Simulation summary

crystal; symmetry; functional; remark; energy of mixing from Te4O9 and Se4O9 in the R-3 structure [meV/atom]
Te3Se5O18; R3; LDA; doubtful: it includes the strain energy of another functional's geometry; 38.25
Te5Se3O18; R3; LDA; doubtful: it includes the strain energy of another functional's geometry; -31.70